1. MoCl5* + Al* → MoCl4* + AlCl* on Mo(110) predosed to 14.3 Al per nm², 1.12 nm² cell: harmonic transition-state theory on optB88-vdW//rev-vdW-DF2 (remark: the same calculation in rev-vdW-DF2 missed its lab check on clean surfaces' barriers; it may split as it lands; a lower path, on which other bonds change too, may exist; may be too fast, as any rise to the separated fragments isn't counted) log10 of the forward rate constant in s⁻¹ at 200 °C, per site at unit coverages 5.8, log10 of the forward rate constant in s⁻¹ at 300 °C, per site at unit coverages 7.2, log10 of the forward rate constant in s⁻¹ at 400 °C, per site at unit coverages 8.1
2. reaction Al(iPr-amd)(CH3)* → Al(CH3)* + iPr-amd* on Al/Cu-terminated η2-CuAl(001) (axes b < c < a), iPr-amd: N,N'-diisopropylacetamidinate: harmonic transition-state theory on RPBE//rev-vdW-DF2 (remark: the barrier may be far too high, as the path may not begin at the reactant's lowest pose) log₁₀ of the forward rate constant kf (s⁻¹) at 200 °C 2.8, log₁₀ of the forward rate constant kf (s⁻¹) at 300 °C 4.9, log₁₀ of the forward rate constant kf (s⁻¹) at 400 °C 6.4, log10 kb (s⁻¹ per site, unit coverages) at 300 °C -0.6
3. reaction Ru(C6H6)(chd)* → Ru(chd)* + C6H6* on Ru(0001) precovered with 7.5 CO per nm², 1.59 nm² cell, chd: 1,3-cyclohexadiene: harmonic transition-state theory on rev-vdW-DF2 (remark: this method missed its lab check on clean surfaces' barriers; the path may rise further; only an estimate, as no saddle converged; may be too fast, as any rise to the separated fragments isn't counted) log₁₀ of the forward rate constant kf (s⁻¹) at 200 °C 2.5, log₁₀ of the forward rate constant kf (s⁻¹) at 300 °C 4.2, log₁₀ of the forward rate constant kf (s⁻¹) at 400 °C 5.3
4. CCCC(CF)O* → CCCC(C)O* + F* on θ-CuAl2(101) (Al/Cu-terminated): harmonic transition-state theory on RPBE//rev-vdW-DF2 (remark: the surface itself rearranges; the barrier may be far too high, as the top wasn't joined to the reactant; no saddle, as the path falls straight to the products) log₁₀ of the forward rate constant kf (s⁻¹) at 200 °C 6.3, log₁₀ of the forward rate constant kf (s⁻¹) at 300 °C 7.5, log₁₀ of the forward rate constant kf (s⁻¹) at 400 °C 8.4
5. *COOH → *CO2 + *H on the Hf/N-terminated HfN(100) facet: harmonic transition-state theory on RPBE//rev-vdW-DF2 log₁₀ of the forward rate constant kf (s⁻¹) at 200 °C 0.9, log₁₀ of the forward rate constant kf (s⁻¹) at 300 °C 3.0, log₁₀ of the forward rate constant kf (s⁻¹) at 400 °C 4.4, log10 kb (s⁻¹ per site, unit coverages) at 300 °C -3.4
6. Rh(Me-amd)(CO)2* -> Rh(CH3NC(CH3)NCH2)(CO)2* + H* on Rh(111) with 11.4×10¹⁴ Al cm⁻² preadsorbed, 1.57 nm² cell, Me-amd: N,N'-dimethylacetamidinate: harmonic transition-state theory on optB88-vdW//rev-vdW-DF2 (remark: the same calculation in rev-vdW-DF2 missed its lab check on clean surfaces' barriers; the surface itself rearranges; the layer rearranges into a higher form than its reference, and a lower one may exist; an adsorbed state may be short-lived; it may split as it lands; the layer has a lower arrangement that the search missed; the search may have missed a lower arrangement of the layer; may be too fast, as any rise to the separated fragments isn't counted) log₁₀ of the forward rate constant kf (s⁻¹) at 200 °C 5.0, log₁₀ of the forward rate constant kf (s⁻¹) at 300 °C 6.4, log₁₀ of the forward rate constant kf (s⁻¹) at 400 °C 7.4
7. SiCl3N(C(CH3)(NCH3))(CH3)* → SiCl2N(C(CH3)(NCH3))(CH3)* + Cl* on the Co/Si-terminated CoSi2(110) surface: harmonic transition-state theory on rev-vdW-DF2 (remark: this method missed its lab check on barriers; a lower, chelated state may have been missed; the saddle is mainly another motion than the bond's breaking) log₁₀ of the forward rate constant kf (s⁻¹) at 200 °C 7.4, log₁₀ of the forward rate constant kf (s⁻¹) at 300 °C 8.1, log₁₀ of the forward rate constant kf (s⁻¹) at 400 °C 8.6
8. *H2O → *OH + *H on the Si/Ti-terminated Ti5Si3(0001) facet: harmonic transition-state theory on rev-vdW-DF2 (remark: this method missed its lab check on barriers; the program warned about an electronic state) log₁₀ of the forward rate constant kf (s⁻¹) at 200 °C 10.8, log₁₀ of the forward rate constant kf (s⁻¹) at 300 °C 11.1, log₁₀ of the forward rate constant kf (s⁻¹) at 400 °C 11.3, log10 kb (s⁻¹ per site, unit coverages) at 300 °C -13.2, log10 of the reactive sticking probability at 300 °C 0.0
9. the reaction Sc(CH3C(O)CHC(CH2)O)(acac)* → Sc(acac)* + CH3C(O)CHC(CH2)O* on Sc/Si-terminated ScSi(010) (axes c < a < b), acac: acetylacetonate: harmonic transition-state theory on optB88-vdW//rev-vdW-DF2 (remark: the same calculation in rev-vdW-DF2 missed its lab check on barriers; only an estimate, as no saddle converged) log₁₀ of the forward rate constant kf (s⁻¹) at 200 °C -10.4, log₁₀ of the forward rate constant kf (s⁻¹) at 300 °C -6.4, log₁₀ of the forward rate constant kf (s⁻¹) at 400 °C -3.6, log10 kb (s⁻¹ per site, unit coverages) at 300 °C 8.8
10. surface reaction cyclo[C(CH2CO)CHCHCHCH](ads) → cyclo[C(CH2C)CHCHCHCH](ads) + O(ads) on Ir(100): harmonic transition-state theory on r²SCAN+rVV10//rev-vdW-DF2 (remark: the same calculation in rev-vdW-DF2 missed its lab check on barriers) log₁₀ of the forward rate constant kf (s⁻¹) at 200 °C 4.0, log₁₀ of the forward rate constant kf (s⁻¹) at 300 °C 5.5, log₁₀ of the forward rate constant kf (s⁻¹) at 400 °C 6.6, log10 kb (s⁻¹ per site, unit coverages) at 300 °C 4.8
11. the reaction Al(CH3)2Cl* → Al(CH3)2* + Cl* on Al-terminated Al3Ta(110) precovered with 7.2 Br per nm², 1.4 nm² cell: harmonic transition-state theory on rev-vdW-DF2 (remark: this method missed its lab check on clean surfaces' barriers; the surface itself rearranges; the layer rearranges into a lower form than its reference; the layer has a lower arrangement that the search missed; counts from the reactant's rearranged layer; may include a further rebuilding of the surface; may be too fast, as any rise to the separated fragments isn't counted) log₁₀ of the forward rate constant kf (s⁻¹) at 200 °C 6.4, log₁₀ of the forward rate constant kf (s⁻¹) at 300 °C 7.5, log₁₀ of the forward rate constant kf (s⁻¹) at 400 °C 8.3
12. dissociation step Mo(NH3)(CO)6(ad) → Mo(NH3)(CO)5(ad) + CO(ad) on β-Mo2N(001) with mixed Mo/N termination: harmonic transition-state theory on r²SCAN+rVV10//rev-vdW-DF2 (remark: the same calculation in rev-vdW-DF2 missed its lab check on barriers; the path may rise further; only an estimate, as no saddle converged) log₁₀ of the forward rate constant kf (s⁻¹) at 200 °C 12.2, log₁₀ of the forward rate constant kf (s⁻¹) at 300 °C 12.2, log₁₀ of the forward rate constant kf (s⁻¹) at 400 °C 12.2, log10 kb (s⁻¹ per site, unit coverages) at 300 °C -12.8